First-principles data

formula	space group	system	functional	density of electronic states g(E) within roughly 0.2 eV on either side of the Fermi level [states/eV per atom]
orthorhombic SnSi₂	#44	lattice parameters set to GeSi₂ values	DFT-PBEsol	0.036